DFT results

## triclinic BaSrCu2O3 in P-1
DFT-PBEsol results
excess enthalpy over a mechanical mixture of C2/m Ba2Cu2O3 and C2/m Sr2Cu2O3: 9.479 meV atom⁻¹

## trigonal Ba2SrRuSb2O6 in P-3m1
hybrid DFT (HSE06) results
remark: doubtful: it includes the strain energy of another functional's geometry
excess enthalpy over a mechanical mixture of P-3m1 Ba3RuSb2O6 and P-3m1 Sr3RuSb2O6: -6.121 meV atom⁻¹

## Sc5Rh2Au in Fmmm, neutral Au interstitial, 32-atom cell
DFT (r2SCAN) results
max. displacement of host atoms: 1.344 Å

## tetragonal LaPd4Sn2 in P42/mnm, (001) surface plane, 6.3 Å film
DFT-PBEsol results
surface energy: 1.4 J/m²